We ran DFT (r2SCAN) on Hg_Zn at the inversion domain boundary with the IDB* structure on the (101̄0) plane in hexagonal zinc monoxide (P6₃mc, no. 186) (charge 0) and found that its Bader charge of Hg (on the site nearest the fault plane) is 0.93 e, its distance from Hg to its nearest atom (on the site nearest the fault plane) is 2.174 Å, its Bader charge of Hg (far from the fault) is 0.92 e, its distance from Hg to its nearest atom (far from the fault) is 2.226 Å and its relaxation volume (far from the fault) is 9.4 Å³.